Task: estimate the HSE06 result for free holes in NaCl-type holmium(III) nitride.
Answer: S (300 K, doping 1e+18 cm⁻³) 506 uV/K, S (300 K, doping 1e+19 cm⁻³) 310 uV/K, S (300 K, doping 1e+20 cm⁻³) 135 uV/K and S (300 K, doping 1e+21 cm⁻³) 37 uV/K

Q: What does r²SCAN+SOC give for electrons in V2O5 [Cc]?
A: The S (300 K, doping 1e+18 cm⁻³) is -565 uV/K, the S (300 K, doping 1e+19 cm⁻³) is -368 uV/K, the S (300 K, doping 1e+20 cm⁻³) is -182 uV/K and the S (300 K, doping 1e+21 cm⁻³) is -59 uV/K.